DFT results

## intermetallic LaNi₂ (P6/mmm, no. 191)
DFT (r2SCAN) results
mean interband ε2 from 800 to 2500 nm: 35

## RbLaMgCl₆ (rubidium lanthanum magnesium chloride) (P3̄1c, no. 163)
hybrid DFT (HSE06) results
theoretical least direct gap: 6.54 eV
theoretical band gap with spin-orbit coupling: 6.50 eV
theoretical least direct gap with spin-orbit coupling: 6.50 eV

## intermetallic Pd₃CuAg₂ (Cmmm, no. 65)
DFT (r2SCAN) results
volume: 15 Å³ per atom

## intermetallic Ag₆In₅Ga (Immm, no. 71)
DFT (r2SCAN) results
width of hyperbolic range: 0.00 eV
mean interband ε2 from 800 to 2500 nm: 20